Calculated properties

Task: estimate the r2SCAN ΔSCF on r2SCAN+rVV10 geometries result for a C atom (in C5H15N2Si; bonded to 3 H and N; one of 4 alike) of the adsorbed product of the step O-H* + SiMe2(NMe2)2 → O-SiMe(NMe2)2* + CH4 on α-cristobalite SiO₂(101) slab with single (Q3) silanols at a coverage of 4.9 nm⁻² (adsorbed at an areal density of 0.61/nm²) (remark: not checked against measurements; the product may have lower forms).
Answer: C 1s binding energy shift relative to C bonded to 3 H and one N in gas-phase SiMe2(NMe2)2 0.07 eV